{"compound": "gaseous SCl", "system": "name: sulfur monochloride", "method": "binary-encounter-Bethe (BEB) theory on Hartree-Fock orbitals with an ωB97M-V threshold", "peak value of the total electron ionisation cross-section Q_ion [Å²]": 6.55}
{"compound": "amorphous In-Ga-Zn oxide (In:Ga:Zn = 1:2:1)", "system": "13 O atoms (those within 4 Å of the defect) at an O vacancy holding one H (charge +1; as H on metal; the missing O was bonded to 3 In and 1 Ga; nearest metals In at 1.9 Å, In at 2.5 Å, In at 2.6 Å, Ga at 2.7 Å and Zn at 3.0 Å)", "method": "DFT-r2SCAN", "remark": "not checked against measurements; a learned potential made the glass; includes a lasting rearrangement of the glass; without the cell's charged background, about 0.2 eV higher per unit of positive charge", "average initial-state O 1s core-level binding energy shift relative to the same atoms in the defect-free structure [eV]": 0.01}
{"compound": "reaction of [Au(NH3)(H2O)]⁺ with NH3 in water to give [Au(NH3)2]⁺ and H2O", "method": "LC-ωPBE-D3(BJ)/SMD//B3LYP-D4 with no outer waters", "remark": "the same calculation in ωB97M-V/SMD missed its lab check; the method's mean absolute error on like measurements is 8.8 log units", "log K for binding at 25 °C": 13.4}
{"compound": "RuSi", "space_group": "Pm-3m, No. 221", "system": "(110) slab, slab thickness 16.5 Å, 1×1 surface unit cell, geometry optimized, interplanar distance at the cut 2.06 Å, mixed Ru/Si termination on both faces, Ru at depth 0.15 Å from the uppermost atom", "method": "DFT-r2SCAN", "outward relaxation relative to the bulk-terminated position [Å]": -0.09, "displacement parallel to the surface from the ideal bulk site [Å]": 0.00, "Bader charge [e]": -0.75, "closest Ru-Si contact [Å]": 2.41}